KTlSeS [Ima2]; r²SCAN; density: 5.244 g/cm³; mean distance to the nearest neighbour: 2.818 Å; lattice constant a: 7.026 Å; lattice constant b: 8.000 Å; lattice constant c: 7.988 Å; mean distance from Se to its 2 nearest neighbours: 2.687 Å
rhombohedral Ga2NAs [R3m]; r²SCAN; density of states within about 0.2 eV of the Fermi level: 0.117 states/eV per atom; shear modulus (Hill average): 50.19 GPa; Young's modulus (Hill average): 129.2 GPa; elastic constant C11: 163.5 GPa; elastic constant C12: 69.25 GPa; elastic constant C13: 55.61 GPa